* Ca2W2N5 (C2/m): PBEsol calculated band gap 0.00 eV
* V2RhPd (P4/mmm): r2SCAN calculated band gap 0.00 eV
* LiLuS2 (R-3m), -3% (0001) biaxial strain: HSE06 calculated band gap 2.69 eV
* Ge2SeTe (Cm): HSE06 calculated band gap 0.95 eV